First-principles data

PBEsol predicts that the GaAlN$_2$(1 1 0) surface (P4/mmm) (film thickness 12.4 Å) has an average distance from each atom to its closest neighbor of 2.049 Å, a slab thickness d between the centres of the outermost atoms of 10.49 Å and a minimum atomic pair distance r$_{min}$ of 1.988 Å.

PBEsol gives the Ti$_2$NO(11-20) surface (R-3m) (film thickness 9.0 Å) an average distance from each atom to its closest neighbor of 2.022 Å, a slab thickness d between the centres of the outermost atoms of 7.577 Å and a minimum atomic pair distance r$_{min}$ of 1.984 Å.

PBE gives the Co$_2$NiSi$_6$(1 0 1) surface (I4/mmm) (film thickness 11.1 Å) an average distance from each atom to its closest neighbor of 2.299 Å, a slab thickness d between the centres of the outermost atoms of 10.21 Å and a minimum atomic pair distance r$_{min}$ of 2.253 Å.

PBEsol predicts that the Zr$_3$CN$_2$(0 0 1) surface (I4/mmm) (film thickness 13.8 Å) has an average distance from each atom to its closest neighbor of 2.252 Å, a slab thickness d between the centres of the outermost atoms of 11.56 Å and a minimum atomic pair distance r$_{min}$ of 2.171 Å.

PBE gives the (11-20) surface of InGaBi2 (P3m1) (9.4 Å film) an average distance from each atom to its closest neighbor of 2.817 Å, a slab thickness d between the centres of the outermost atoms of 7.877 Å and a minimum atomic pair distance r$_{min}$ of 2.754 Å.

r2SCAN gives the Ga$_2$Al$_2$GeO$_8$(0 0 1) surface (C2/m) (film thickness 7.6 Å) an average distance from each atom to its closest neighbor of 1.811 Å, a slab thickness d between the centres of the outermost atoms of 6.857 Å and a minimum atomic pair distance r$_{min}$ of 1.735 Å.

PBEsol predicts that the Hg$_2$SeTe(11-20) surface (P3m1) (film thickness 6.7 Å) has an average distance from each atom to its closest neighbor of 2.648 Å, a slab thickness d between the centres of the outermost atoms of 4.969 Å and a minimum atomic pair distance r$_{min}$ of 2.585 Å.

PBE gives a (110) film of ZrS (about 8 Å thick, with Te for the outermost S) an average distance from each atom to its closest neighbor of 2.596 Å, a vertical distance between the top and bottom atoms of 7.103 Å and a distance from a substituted site to the nearest host atom in the film of 2.838 Å.

PBEsol predicts that the TaNbN$_2$(10-10) surface (P-3m1) (film thickness 5.0 Å) has an average distance from each atom to its closest neighbor of 2.105 Å, a slab thickness d between the centres of the outermost atoms of 3.783 Å and a minimum atomic pair distance r$_{min}$ of 2.073 Å.

rev-vdW-DF2 gives a two-dimensional structure of GeBiSbTe₄ (No. 11) (2-layer-thick film) an average distance from each atom to its closest neighbor of 2.988 Å, a vertical distance between the top and bottom atoms of 24.77 Å and an average spacing between adjacent layers of 13.79 Å.

PBEsol predicts that the (010) surface of CrTaO4 (Cmmm) (6.6 Å film) has an average distance from each atom to its closest neighbor of 1.917 Å, a slab thickness d between the centres of the outermost atoms of 5.931 Å and a minimum atomic pair distance r$_{min}$ of 1.866 Å.

PBE+D3(BJ) predicts that a 2D sheet of MoReS$_4$ (Pm) (2-layer slab) has an average distance from each atom to its closest neighbor of 2.388 Å, a vertical distance between the top and bottom atoms of 9.320 Å and an average spacing between adjacent layers of 6.030 Å.

rev-vdW-DF2 gives a 2D sheet of orthorhombic GeS (Pnma) (2-layer slab) an average distance from each atom to its closest neighbor of 2.435 Å, a vertical distance between the top and bottom atoms of 7.905 Å and an average spacing between adjacent layers of 5.287 Å.

r2SCAN gives the orthorhombic RuB$_2$(1 0 0) surface (film thickness 5.7 Å) an average distance from each atom to its closest neighbor of 1.852 Å, a slab thickness d between the centres of the outermost atoms of 4.123 Å and a minimum atomic pair distance r$_{min}$ of 1.702 Å.

PBE predicts that the (0001) facet of akimotoite (MgSiO$_3$) (R-3) (film thickness 18.3 Å) has an average distance from each atom to its closest neighbor of 1.826 Å, a slab thickness d between the centres of the outermost atoms of 16.58 Å and a minimum atomic pair distance r$_{min}$ of 1.760 Å.

PBEsol gives the Ag$_3$O$_4$(0 1 0) surface (P2$_1$/c) (film thickness 4.6 Å) an average distance from each atom to its closest neighbor of 1.986 Å, a slab thickness d between the centres of the outermost atoms of 3.044 Å and a minimum atomic pair distance r$_{min}$ of 1.973 Å.

PBEsol gives the ZrNb$_2$CN$_2$(0 0 1) surface (I4/mmm) (film thickness 20.0 Å) an average distance from each atom to its closest neighbor of 2.173 Å, a slab thickness d between the centres of the outermost atoms of 17.91 Å and a minimum atomic pair distance r$_{min}$ of 2.029 Å.

PBEsol predicts that the LiFeP(1 0 0) surface (P4/nmm) (film thickness 9.2 Å) (remark: doubtful) has an average distance from each atom to its closest neighbor of 2.314 Å, a slab thickness d between the centres of the outermost atoms of 7.343 Å and a minimum atomic pair distance r$_{min}$ of 2.130 Å.

r2SCAN predicts that the HfWC(11-20) surface (P3m1) (film thickness 6.2 Å) has an average distance from each atom to its closest neighbor of 2.098 Å, a slab thickness d between the centres of the outermost atoms of 4.748 Å and a minimum atomic pair distance r$_{min}$ of 1.999 Å.

LDA predicts that the (010) surface of ZrAs2 (Pnma) (5.5 Å film) has an average distance from each atom to its closest neighbor of 2.672 Å, a slab thickness d between the centres of the outermost atoms of 4.084 Å and a minimum atomic pair distance r$_{min}$ of 2.600 Å.

rev-vdW-DF2 gives a sheet of PbBr2 (Pnma) (1 layer) an average distance from each atom to its closest neighbor of 3.062 Å, a vertical distance between the top and bottom atoms of 3.416 Å and a unit-cell parameter a of 4.402 Å.

PBE gives the (010) surface of ScInN2 (Cmmm) (18.3 Å film) an average distance from each atom to its closest neighbor of 2.243 Å, a slab thickness d between the centres of the outermost atoms of 16.18 Å and a minimum atomic pair distance r$_{min}$ of 2.116 Å.

PBE gives the Hf$_5$C$_2$N$_3$(1 0 0) surface (R-3m) (film thickness 11.1 Å) an average distance from each atom to its closest neighbor of 2.179 Å, a slab thickness d between the centres of the outermost atoms of 10.17 Å and a minimum atomic pair distance r$_{min}$ of 2.001 Å.

PBE gives the alpha-quartz GeO$_2$(0001) surface (P3$_1$21) (film thickness 5.8 Å) an average distance from each atom to its closest neighbor of 1.729 Å, a slab thickness d between the centres of the outermost atoms of 5.110 Å and a minimum atomic pair distance r$_{min}$ of 1.662 Å.